First-principles data

Formula, Space group, System, Functional, Remark, Result
Si3C2Ge, I-4m2, "(100) facet, 9.8 Å thick film", PBE, "doubtful: the k-mesh, or the interpolation on it, may be too coarse", workfunction 4.6 eV
TaSTe, R3m, "sheet, 1 layer", PBE+D3(BJ), -, formation energy -0.6 eV/atom
HfGeSi4N8, Pm, -, PET-OMat-S (machine-learned potential), -, volume 12 Å³ per atom
SnTiBa2O6, Fm-3m, -, HSEsol, doubtful: it includes the strain energy of another functional's geometry, mixing energy relative to BaTiO3 and BaSnO3 in the Pm-3m structure -8.161 meV atom⁻¹